Simulation summary

Task: estimate the r²SCAN ΔSCF on r²SCAN+rVV10 geometries result for an N atom (in C12H34HfN4; bonded to H, 2 C and Hf; donating an H bond to O; N-C 1.48 Å, N-Hf 2.30 Å) of reacted Hf(NEtMe)4 (turned into C12H34HfN4 (with H2 from the slab, on O)) on α-cristobalite SiO2(101) surface with 4.9 single silanol groups per nm² (adsorbed at a surface density of 0.61 × 10¹⁴ per cm²) (remark: not checked against measurements; other products may be lower).
Answer: binding-energy offset of the N 1s photoemission line from that of N bonded to one Hf and 2 C in Hf(NMeEt)4 gas 2.34 eV, N 1s initial-state shift vs. N bonded to 2 C and Hf in TEMAHf vapor 2.49 eV and screening contribution to the N 1s binding energy shift with respect to N bound to 2 C and Hf in gaseous TEMAH -0.15 eV